GGA-PBEsol gives manganese at the symmetric [1-10] tilt boundary Σ3 (112) of fcc copper (Cu-site substitution, solute areal density 3.19 nm⁻²) a magnetic moment of the Mn solute of 3.59 μ_B.